Crystal & Space group & Case & Theory & Remark & Result \\
\hline
tetragonal ZnPd6W & P4/mmm & V_W^{0}, 32-site supercell & GGA-PBEsol & - & near-Fermi-level density of states (DOS, window half-width ≈ 0.4 eV) 0.695 states/eV per atom \\
B20 NiSi & P213 & Hf_Ni, 1 out of 16 & r2SCAN meta-GGA & - & near-Fermi-level density of states (DOS, window half-width ≈ 0.4 eV) 0.316 states/eV per atom \\
monoclinic GaInS2Se & Cm & - & PET-OMat-S+D3(BJ) (machine-learned potential) & - & lowest zone-center optical phonon frequency (negative if imaginary) 41.58 1/cm \\
monoclinic Mn2SCl2 & C2/m & S_Cl^{0}, 30-atom supercell, referenced to the pure elements & r2SCAN meta-GGA & doubtful: it includes the strain energy of another functional's geometry & defect formation enthalpy ΔHf 1.93 eV \\